rev-vdW-DF2 gives HN(CH₃)₂ on the Si-precovered (14.5 atoms nm⁻²), Si-terminated tetragonal MoSi₂(112) surface (simulation cell of 1.24 nm² in the surface plane) (remark: the surface itself rearranges; the layer rearranges into a higher form than its reference, and a lower one may exist; the layer is metastable) a net Bader charge on the adsorbate of -0.01 e, a work function change on adsorption of -0.79 eV and a highest harmonic wavenumber of the adsorbate of 3244 cm-1. RPBE at r²SCAN's lattice gives the H-N pair (Hᵢ–N_O) in cubic O₃Sc₂ (space group Ia3̄, No. 206) (charge 0, C1 symmetry, local vibrational mode: the highest of 2, mainly a stretch of N-H) a harmonic wavenumber of 3237 cm-1. ωB97M-V/C-PCM//B3LYP-D4 gives Sn–O bond cleavage in Sn(OH)₃-OSn(OH)₃ (a cluster model of SnO₂) by HF together with H₃O⁺ in aqueous solution (via initial addition of the incoming ligand to the metal, 1 M etchant as a preformed complex, 3 added explicit waters) (remark: this method missed its lab check; the metal has fewer neighbors than in many solids, so may react far more easily than its film; the metal may hold too few waters; ωB97M-V's barriers on metals are below measured ones; forms with a further bridge, which can be much lower, were left out) a Gibbs energy barrier at 25 °C (largest rise from the reactants or any minimum reached first) of 46.1 kJ/mol and a log10 of the Eyring rate per bond in s⁻¹ (25 °C, 1 mol/L of preassociated etchant) of 4.7. r²SCAN on HSE06 geometries gives a W interstitial defect in monoclinic HfO₂ (space group P2₁/c, No. 14) (charge -1, spin 1/2, about C1 symmetry, nucleus: O with 1 W at 2.11 Å and 3 Hf at 2.11 to 2.17 Å, 2.11 Å from the atom with the most spin) a quadrupole coupling eQVzz/h of ¹⁷O of -2.25 MHz and a net spin on the atom (in its Voronoi cell) of 0.049 electrons. CCSD(T)//ωB97X-D3(BJ) predicts that the gas-phase dissociative ionization e⁻ + TaCl2(NH2) → TaCl(NH2)⁺ + Cl + 2 e⁻ (remark: not checked against measurements; a ground state's spin is unsure) has a thermochemical threshold energy at 0 K of 12.05 eV. r²SCAN predicts that B at a vacancy trap on the Ti sublattice of SiTi (space group Pnma, No. 62) (B next to 3 Si and 6 Ti, host Si displaced off the lattice sites, including the vacancy's formation, B taken from B2H6 with release of H2, removed Ti referred to the pure element) (remark: not checked against measurements) has a solution energy (without zero-point energy) of 3.84 eV and a solution energy (with zero-point energy) of 3.49 eV. r²SCAN predicts that Zr2Al3 (space group Fdd2) (r2SCAN structure, axes c < a < b) has a ballistic conductance per area (across the (111) plane) of 0.429 ×10¹⁵ S/m². GGA-PBEsol predicts that oxygen impurity at the CSL Σ5 (210)[001] symmetric tilt boundary in fcc iridium (one impurity atom per 0.83 nm²) (remark: the same calculation in r2SCAN missed its lab check) has a segregation energy from a substitutional site in bulk Ir (negative if bound) (most stable site) of -1.55 eV. r²SCAN with HSE06 band edges gives F on the Si site in FeSi-type RuSi (growth conditions chosen to minimise the dopant's formation energy, chemical potentials of -3.91 eV (F) and -1.32 eV (Si) referenced to the elements) (remark: an unsure finite-size correction; not checked against measurements) a formation energy with Fermi level at valence band top (charge +1) of 3.91 eV, a formation energy with Fermi level at valence band top (charge 0) of 4.36 eV, a formation energy with Fermi level at valence band top (charge -1) of 4.82 eV and a formation energy with Fermi level in mid gap of 4.28 eV. LC-ωPBE-D3(BJ)/SMD//B3LYP-D4 predicts that OH⁻ attack on a Si(OH)₃-OSi(OH)₃ cluster representing SiO₂ with Si–O bond rupture in aqueous medium (associative pathway, 2 additional explicit waters, etchant concentration 1 mol/L) (remark: this method missed its lab check) has a Gibbs energy of the reactant complex relative to the separated reactants (25 °C) of -33.5 kJ/mol, a Gibbs energy of the first transition state relative to the separated reactants (Si-O forms and H transfer, 25 °C) of 9.7 kJ/mol, a Gibbs energy of the intermediate relative to the separated reactants (adduct, 25 °C) of -7.6 kJ/mol, a Gibbs energy of the second transition state relative to the separated reactants (Si-O breaks, 25 °C) of 8.6 kJ/mol and a Gibbs energy of the product complex relative to the separated reactants (25 °C) of -24.2 kJ/mol. RPBE//r²SCAN+rVV10 predicts that the removal of one surface atom as GaF3(g) on GaN(0001) (initially 0.75 ML OH + 0.25 ML H₂O filling the Ga top sites) with 5.7 F atoms per nm² in place of OH (lateral cell area of 1.05 nm²) (remark: not checked against measurements; an upper bound; the polar slab has an unscreened field; the starting surface has a lower form) has a removal energy (at the easiest site found, with any ligands taken from the surface) of 5.03 eV. GGA-PBEsol predicts that the (312) twin boundary in β-Sn (remark: the same calculation in r2SCAN missed its lab check; may depend on the cell's size; sensitive to the k-points) has a grain boundary energy of 0.199 J/m². PBEsol on r²SCAN geometries gives La on Hf's site (2.9 Å into the amorphous HfO2 from the electrode's outer plane; nearest its centre are La at 0.0 Å, O at 2.2 Å and O at 2.3 Å) in a stack of a-HfO₂ and a-SiO₂ between two TiN(001) electrodes (+1.7 O/nm²) (remark: atoms' shifts narrowly missed their lab check; one small model of the interface; includes a wider rearrangement of the stack) an initial-state N 1s binding-energy shift caused by the defect (one atom 2.8 Å from the defect's centre) of -0.01 eV, an initial-state Hf 4f binding-energy shift caused by the defect (one atom 3.2 Å from the defect's centre) of -0.22 eV, an initial-state Hf 4f binding-energy shift caused by the defect (one atom 3.3 Å from the defect's centre) of -0.29 eV, an initial-state O 1s binding-energy shift caused by the defect (one atom 3.4 Å from the defect's centre) of -0.42 eV, an initial-state Hf 4f binding-energy shift caused by the defect (one atom 3.4 Å from the defect's centre) of -0.16 eV and an initial-state O 1s binding-energy shift caused by the defect (one atom 3.5 Å from the defect's centre) of 0.03 eV. r²SCAN+rVV10 gives a Si atom (bonded to N and 3 C; one of 2 alike) of intact adsorbed SiMe3(NHSiMe3) on pristine Mo(110) (areal coverage of 0.89 per square nanometer) a bond length Si-N of 1.79 Å, a shortest bond length Si-C of 1.86 Å, a longest bond length Si-C of 1.88 Å and a height above the adsorbate-free surface's top heavy atom of 3.6 Å. LAK on r²SCAN geometries gives a Zn atom (neighbours O at 1.94, 1.95, 1.95 and 2.22 Å; nearest metal In at 2.92 Å; 4.21 Å from the defect) at an O vacancy (charge +1; the missing O was bonded to 2 Ga and 2 Zn; nearest metals Ga at 1.6 Å, Zn at 1.9 Å, Zn at 2.4 Å, Ga at 2.4 Å and Zn at 3.5 Å) in amorphous InGaZnO₄ (a-InGaZnO₄) (remark: not checked against measurements; a learned potential made the glass; the isotropic part lacks core polarization; this form is never the stable one in HSE06) an isotropic ⁶⁷Zn hyperfine coupling of 10.6 MHz, a principal ⁶⁷Zn hyperfine value (smallest in size) of 9.8 MHz, a principal ⁶⁷Zn hyperfine value (middle in size) of 10.0 MHz and a principal ⁶⁷Zn hyperfine value (largest in size) of 12.0 MHz. LAK + Boltzmann transport with a constant mean free path gives Au₇Ge₂K₄ (space group R3̄m, No. 166) (at the r2SCAN equilibrium geometry) (remark: not checked against measurements) a transverse orbital magnetoresistance Δρ/ρ (averaged over three axes, with field times mean free path at 100 T nm) of 1.8 %, a transverse orbital magnetoresistance Δρ/ρ (averaged over three axes, with field times mean free path at 1000 T nm) of 43 %, a longitudinal orbital magnetoresistance Δρ/ρ (averaged over three axes, with field times mean free path at 100 T nm) of 1.1 % and a longitudinal orbital magnetoresistance Δρ/ρ (averaged over three axes, with field times mean free path at 1000 T nm) of 33 %. HSE06 on r²SCAN geometries predicts that an O atom (bonded to 2 In and 1 Zn at 1.93 to 2.12 Å) in amorphous In-Ga-Zn-O (In:Ga:Zn = 1:2:1) (pristine structure from quench run 2) (remark: such values missed their lab check; a learned potential made the glass) has a quadrupole coupling C_Q of ¹⁷O of 4.44 MHz. RPBE//rev-vdW-DF2 gives the (10-11) surface of VSi2 (space group P6222) (outer planes as cut: Si/VSi/V/VSi at depths of 0.0/0.5/1.1/1.7 Å) (remark: not checked against measurements) a surface energy (at mid-range chemical potentials) of 2.03 J/m2. RPBE//rev-vdW-DF2 predicts that the bond scission of adsorbed CF₂ that gives CF* and F* on tungsten (110) (remark: no saddle, as the path falls straight to the products; the top lies below the separated reactants or products) has an energy of the proposed path's top above the adsorbed reactant of -0.11 eV. r²SCAN ΔSCF gives the vacancy-Al pair (V_C–Al_Si) in 4H-CSi (space group P6₃mc, No. 186) (4H polytype, charge +1, on the C site with 4 Si at 1.89 Å and the Si site with 4 C at 1.88 to 1.89 Å, atom: C with 3 Si at 1.84 to 1.88 Å and 1 Al at 1.93 Å, 1.9 Å from the defect) (remark: such values missed their lab check) a core-level C 1s binding-energy shift (relative to the same site in the perfect crystal) of -0.17 eV, a core-level C 1s binding-energy shift (relative to the mean over C's sites in the perfect crystal) of -0.19 eV, an initial-state part of the C 1s shift (relative to the same site in the perfect crystal) of -0.12 eV and a final-state (screening) part of the C 1s shift (relative to the same site in the perfect crystal) of -0.05 eV. rev-vdW-DF2 gives subsurface interstitial C under the Si-terminated NiSi2(111) surface (2.0 C atoms/nm², most stable site 2.58 to 5.16 Å deep) (remark: this method missed its lab check on pure metals; a whole plane shifted sideways, so it may depend on the slab's size) an absorption energy (C taken from gaseous CH4 minus 2 H2, negative if exothermic) of 4.22 eV and an energy relative to C on the surface of 0.90 eV. PW6B95-D3(BJ)//ωB97X-D3(BJ) gives the ligand redistribution GeH₄(g) + Zn(C₂H₅)₂(g) → GeH₃CH₂CH₃(g) + ZnH(C₂H₅)(g) (remark: not checked against measurements) an activation enthalpy at 298 K (from separated reactants, singlet path) of 144.4 kJ/mol. rev-vdW-DF2 gives CHCHO* dissociation into HCO* and CH* on Ru(101̄5) a C-C distance in the transition state (breaking bond) of 1.84 Å, a magnitude of the transition state's imaginary frequency (rigid slab) of 422 cm-1, a net Bader charge on the adsorbate in the transition state of -0.81 e and a zero-point correction to the forward barrier of -0.09 eV. r²SCAN+rVV10 gives O-for-Se substitution in suspended single-layer penta-PdSe₂ (remark: such values missed their lab check) a transition level above valence band (0/-1) of 1.82 eV, a transition level below conduction band (0/-1) of -0.21 eV and a transition level relative to the vacuum level (0/-1) of -3.79 eV.